Compound; System; Theory; Remark; lg(k/s⁻¹) for passage over the barrier at 25 °C; lg(k/s⁻¹) for passage over the barrier at 250 °C; lg(k/s⁻¹) for passage over the barrier at 600 °C
dimer-reconstructed Si(100)-(2×1) surface with each dimer atom capped by one H; "etch step (*Si)SiF3 → *SiF + SiF2(g) (SiF2 leaving; once the site has reacted with 2 HF), simulation cell with a 1.18 nm² cross-section parallel to the surface"; transition-state theory on rev-vdW-DF2//r2SCAN+rVV10; r2SCAN+rVV10 missed its lab check on barriers; -18.4; -4.7; 2.6